Calculated properties

We ran optB88-vdW//rev-vdW-DF2 on Mo((CH3)3CN)(N(CH3)2) adsorbed on Si-terminated Mo5Si3(110) (remark: the same calculation in rev-vdW-DF2 missed its lab check; a ligand is bound by another atom than usual) and found that its reaction energy to form it from solid molybdenum and gaseous CH4, NH3 and H2 is 3.12 eV.
We ran rev-vdW-DF2 on Ni(CH3N(CH3)CH2C(CH3)O)/Ni(111) (remark: this method missed its lab check) and found that its E_f [Ni(s)/CH4(g)/H2O(g)/NH3(g)/H2(g) references] is 4.62 eV.